Simulation summary

GGA-PBE run on ordered Ga0.5Al0.5P in P-4m2 finished: static dielectric constant = 11.6
GGA-PBEsol run on Ga2BP3 in Imm2, +3% biaxial (001) strain at constant perpendicular cell length (remark: doubtful) finished: static dielectric constant = 12.8
GGA-PBE run on KLiSO4 in P63 finished: static dielectric constant = 5.9
GGA-PBEsol run on t-ZrO2 finished: static dielectric constant = 50.0; vs experiment: static permittivity 26 (tetragonal, ceramic, 298 K, at 100 kHz)